When the (10-1) monoclinic Li2PdO3 surface [C2/m, no. 12] is calculated with r2SCAN, the surface energy is 1.30 J m-2.
When the (010) surface of CaO3 [Aea2] is calculated with r2SCAN, the surface energy is 0.67 J m-2.
When Cu16Zn6Si7 [Fm-3m] is calculated with r2SCAN, the ρ_calc is 7.17 g cm⁻³, the ΔE vs. competing phases is 83 meV per atom, the cohesive energy per atom is 3.58 eV/atom and the D(E_F) is 0.16 per eV per atom.
When the (100) tetragonal Sc4AsSe3 surface [I4/mmm, no. 139] is calculated with r2SCAN, the surface energy is 0.57 J m-2.
When GaCrO3 [C2/m] is calculated with HSEsol, the mean atomic volume is 10.3 A^3/atom.
We ran r²SCAN+rVV10 on tetragonal Nb2Se [P4/nmm, no. 129] and found that its ρ_calc is 7.71 g cm⁻³, its ΔE vs. competing phases is 7 meV per atom, its cohesive energy per atom is 6.04 eV/atom and its D(E_F) is 0.61 per eV per atom.
When hexagonal Ca2Co12P7 [P-6, no. 174] is calculated with r2SCAN, the shear modulus is 110 GPa and the Young's modulus is 275 GPa.
We ran HSE06 on orthorhombic Zn4MnSe4S [Imm2, no. 44] and found that its calculated band-gap energy is 2.69 eV.
We ran r2SCAN on L21 Rh2MnAl and found that its solar absorptivity of a planar surface is 45 %, its visible light transmittance of a film 10 nm thick is 24 %, its plasmonic FOM (−Re ε/Im ε) at 633 nm is 0.00, its optical reflectance for 633 nm light is 51 %, its mean imaginary relative permittivity ε″ due to interband transitions in the 800–2500 nm range is 27.7 and its average 700–1350 nm optical absorption per particle volume for a small spherical nanoparticle in water is 5.4 μm² per μm³.
When La6Pd13Zn4 [Im-3m] is calculated with r2SCAN, the ΔH_f is -0.83 eV/atom.
When orthorhombic Sc4GeTe3 [Cmmm, no. 65] is calculated with the Boltzmann equation for a metal (on r²SCAN's electron-phonon coupling, with PBEsol's spin-orbit correction), the electronic mean free path ℓ at T = 300 K from r²SCAN, with any spin–orbit coupling correction included is 6.4 nm, the phonon contribution to the electrical resistivity at 300 K at the r2SCAN level, with any spin-orbit coupling (SOC) correction included is 35.12 micro-ohm cm, the r2SCAN resistivity of a square wire of width 8 nm at 300 K, including any spin-orbit correction is 52.7 micro-ohm cm, the Drude momentum relaxation time of electrons at 300 K in r2SCAN, with any spin-orbit coupling correction included is 13.6 fs, the r2SCAN electrical resistivity anisotropy ratio (max/min, including any SOC correction) is 1.24 and the phonon-limited resistivity at 300 K along the most conductive direction (r2SCAN, with any spin-orbit correction) is 31.09 micro-ohm cm.
When orthorhombic La3InTe2 [Immm, no. 71] is calculated with HSE06, the calculated band-gap energy is 0.00 eV.
When Ca3PbSe4 [R-3m] is calculated with r2SCAN, the magnetic moment is 0.00 μ_B/atom.
We ran r2SCAN on orthorhombic Ca5Zr3F22 [P2_12_12, no. 18] and found that its bulk modulus is 92 GPa.
We ran r2SCAN on orthorhombic Sc3RhSi3 [Pnma, no. 62] and found that its ρ_calc is 4.47 g cm⁻³, its ΔE vs. competing phases is -13 meV per atom, its cohesive energy per atom is 5.52 eV/atom and its D(E_F) is 0.44 per eV per atom.
We ran r2SCAN on orthorhombic Cs3TaO4 [Pmmn, no. 59] (non-spin-polarized) and found that its ΔH_f is -2.43 eV/atom.